DFT results

formula, symmetry, case, functional, remark, result
Zr9C4O2, C2/m, -, r2SCAN, -, crystallographic density D_x 6.53 g/cc; ΔE vs. competing phases 77 meV per atom; cohesive energy 7.14 eV per atom; DOS at the Fermi level 0.54 per eV per atom
TaFeGe, P-62m, -, r2SCAN, -, lowest antisite pair formation energy 1.39 eV
Zn8In7BP8S8, P1, (-135) surface, r2SCAN, -, surface energy 0.6 J m⁻²
La2MgGeO6, R-3, (10-14) surface, r2SCAN, -, surface energy 1.2 J m⁻²
Na2BeSnS4, I-4, -, r2SCAN, -, total magnetic moment per atom 0.0 μ_B/atom
LuZrN2, R-3m, -, r2SCAN, -, formation enthalpy -2.0 eV per atom
NiO, Fm-3m, (100) surface, the study of adsorption in HSE06 (starting from r2SCAN's structures), -, E_ads of OH (HSE06) 1.94 eV
GdFe2SiC, Cmcm, -, r2SCAN, -, total magnetic moment per atom 0.0 μ_B/atom
ZnInGaO4, Imma, -, r2SCAN, -, total magnetic moment per atom 0.0 μ_B/atom
Ga4SnSb2Te, P-4m2, -, r2SCAN+rVV10, -, formation enthalpy -0.1 eV per atom
Rb2CdGeSe4, Fddd, -, r2SCAN, -, crystallographic density D_x 4.14 g/cc; ΔE vs. competing phases 0 meV per atom; cohesive energy 3.03 eV per atom
PdAu(111) surface, Pmma, -, r2SCAN, -, E_vac − E_F 5.3 eV
CaZnOS, P63mc, Bi dopant on a S site, "r2SCAN, against HSE06's band edges", -, donor energy level below the bottom of the conduction band 2.67 eV; energy of the defect's acceptor level (E_VBM = 0) 1.84 eV; depth of the defect's deepest level from the nearer band edge 1.84 eV; defect emission peak energy 1.57 eV; classical barrier for nonradiative carrier capture 0.98 eV
MgPd6Pb, P4/mmm, -, r2SCAN, -, crystallographic density D_x 11.24 g/cc; ΔE vs. competing phases 12 meV per atom; cohesive energy 4.02 eV per atom; DOS at the Fermi level 0.67 per eV per atom
Nb2C, P-3m1, -, r2SCAN, -, modulus of rigidity (G) 100 GPa; Young's modulus E 262 GPa
Mn11Pd21, P4/mmm, -, PBEsol, -, modulus of rigidity (G) 76 GPa; Young's modulus E 199 GPa
Zr3TiO8, I-42m, -, r2SCAN, -, volume per atom 11 A^3/atom
TiCo4Ge3, P4/mmm, "(100) surface, slab: large", r2SCAN, -, r²SCAN ΔE_ads(H) -0.88 eV; r²SCAN ΔE_ads(O) -1.81 eV; r2SCAN adsorption energy of H relative to that of O 0.93 eV
Ba4Nb2O9, P63/m, -, r2SCAN, -, crystallographic density D_x 5.49 g/cc; ΔE vs. competing phases -5 meV per atom; cohesive energy 6.23 eV per atom
ZrRhSi2(101) surface, Pnma, -, r2SCAN, -, surface energy 1.4 J m⁻²
α′-Ag3In, Pm-3m, -, r2SCAN, -, crystallographic density D_x 9.90 g/cc; ΔE vs. competing phases 13 meV per atom; cohesive energy 2.79 eV per atom; DOS at the Fermi level 0.29 per eV per atom
ErFe2Si2, I4/mmm, -, r2SCAN, 4f moments left out, maximum local magnetic moment 2.58 μB; μ_0M 0.76 T; abs((N_↑ − N_↓)/(N_↑ + N_↓)) at E_F 10 %; energetic preference for ferromagnetism over the lowest-lying alternative ordering 40 meV per magnetic atom
Be5Te3Se2, I-4m2, -, r2SCAN, -, formation enthalpy -0.6 eV per atom
Sr2Ge, Pnma, -, HSE06+D3, -, total magnetic moment per atom 0.0 μ_B/atom